[BEEF-vdW against the same mixture] NdMo6Te8 in R-3, No. 148, compare: mixture: BEEF-vdW decomposition energy ΔE_d (compound minus competing-phase mixture) = 59 meV/atom